Calculated properties

RuAl (Pm-3m), interstitial C paired with interstitial H, CsCl type structure, 108-site supercell, 3.72 Å apart, sharing no host neighbours, C beside 2 Al and 4 Ru, H beside 2 Ru and 2 Al; r²SCAN; change in relaxation volume upon pair formation: -0.1 Å3; maximum host-atom displacement: 0.43 Å; partial charge on carbon from Bader analysis: -1.53 e; shortest C-Al interatomic distance: 1.93 Å; partial charge on hydrogen from Bader analysis: -0.52 e; shortest H-Ru interatomic distance: 1.68 Å
Mo (Im-3m), B-C pair (interstitial B and interstitial C), 108-site supercell, 1.64 Å apart, sharing 3 host neighbours, B beside 6 Mo, C beside 6 Mo; r²SCAN; change in relaxation volume upon pair formation: -2.1 Å3; maximum host-atom displacement: 0.88 Å; partial charge on boron from Bader analysis: -0.34 e; shortest B-Mo interatomic distance: 2.06 Å; partial charge on carbon from Bader analysis: -1.65 e; shortest C-Mo interatomic distance: 2.04 Å
NiAl (Pm-3m), off-center F_Ni paired with off-center O_Ni, CsCl type structure, 108-site supercell, 4.52 Å apart, on lattice sites 4.96 Å apart, sharing no host neighbours, F beside 2 Al, O beside 4 Al and 1 Ni; r²SCAN; change in relaxation volume upon pair formation: 0.0 Å3; maximum host-atom displacement: 0.29 Å; partial charge on fluorine from Bader analysis: -1.00 e; shortest F-Al interatomic distance: 1.91 Å; off-center displacement of F: 0.75 Å; partial charge on oxygen from Bader analysis: -1.72 e